Calculated properties

Ru-on-Ru(0001) thermal ALD (precursor: Ru(ethylbenzene)(1,3-butadiene), reactant: CH3CH2OH), doses: 10 Pa for 2 s then 100 Pa for 10 s, with 5 s purges, PhEt: ethylbenzene by a mean-field microkinetic model on RPBE//rev-vdW-DF2 (worse than guessing on published processes) (remark: this model missed its lab check; the precursor already loosens a ligand as it lands; the model has no sink for the precursor's carbon, so any that stays limits growth; no growth of Ru, with solid C favoured; that may be false, as this functional puts deposition too far uphill) → net Ru growth per cycle at 100 °C 0.00 atoms/nm², net Ru growth per cycle at 200 °C 0.00 atoms/nm², net Ru growth per cycle at 300 °C 0.00 atoms/nm², net Ru growth per cycle at 400 °C 0.00 atoms/nm²
thermal atomic layer deposition of RuSi from sequential pulses of [RuCl2(CO)3]2 and then SiH4 on the Ru/Si-terminated (110) surface of CsCl-type RuSi, doses: 10 Pa for 2 s then 100 Pa for 10 s, with 5 s purges by a mean-field microkinetic model on r²SCAN+rVV10//rev-vdW-DF2 (worse than guessing on published processes) (remark: this model missed its lab check; growth from the precursor alone may be false; the model has no sink for the precursor's carbon, so any that stays limits growth; some by-products' volatility is assumed; self-limited growth, off the film's composition; the amount may depend on the film's assumed reach) → net Ru growth per cycle at 300 °C 14 atoms/nm², net Si growth per cycle at 300 °C 22 atoms/nm²